Calculated properties

formula & space group & system & functional & remark & result \\
\hline
orthorhombic La$_{2}$Rh$_{2}$Au & Cmmm, orthorhombic & (110) slab, 3.8 Å thick & HISS & - & density of states within about 0.2 eV of the Fermi level 0.471 states/eV per atom \\
chalcopyrite copper gallium sulfide & - & Ti on the Ga site (Ti$_\text{Ga}$), 25% Ti substitution & hybrid DFT (HSE06) & doubtful: two programs disagree under PBEsol & mean distance from the doped site to its 4 nearest neighbours 2.359 Å; change in volume per atom 1.492 % \\
monoclinic TiTa$_{2}$Ge$_{3}$Si$_{3}$ & C2, monoclinic & - & DFT-PBEsol & - & energy of formation -0.50 eV/atom \\
LaNi2Al3 & P6/mmm & Y substituting for La, 1 in 9 & r2SCAN+SOC & - & density of states within about 0.4 eV of the Fermi level 0.614 states/eV per atom \\
Au4Al & Cmmm & - & DFT-PBEsol & - & energy of formation -0.18 eV/atom \\
triclinic InGa$_{3}$PAs$_{3}$ & P1, triclinic & - & PET-OMat-S (machine-learned potential) & - & volume 24.5 Å³/atom \\
tetragonal Sc$_{2}$RuNi & P4/mmm, tetragonal & (110) slab, 9.0 Å thick & BEEF-vdW & - & work function 4.08 eV \\
Mg2ScZn & P4mm & (110) surface, 13.3 Å film & DFT (r2SCAN) & - & surface energy 0.97 J/m2 \\
RbVN2 & Fd-3m & P substituting for N, 1 in 16 & DFT (r2SCAN) & doubtful: the cell's symmetry or starting geometry may have kept it from a lower structure & substitution energy 1.64 eV \\
trigonal CoAs$_{2}$O$_{6}$ & P-31m, trigonal & (10-11) slab, 6.1 Å thick & EV93 & not the ground state & largest spin moment on one atom 2.640 μB \\
Sr2Ir & - & (110) film, about 8 Å thick, with Co for the outermost Ir & PBEsol+SOC & - & density of states within about 0.2 eV of the Fermi level 1.319 states/eV per atom; largest spin moment on one atom 1.304 μB; largest orbital moment on one atom, in size 0.191 μB \\
cubic Ti$_{3}$Bi & Pm-3n, cubic & Mg on the Bi site (Mg$_\text{Bi}$), 1 of 8 replaced & PET-MAD-S 1.6 (machine-learned potential) & - & substitution energy 2.07 eV \\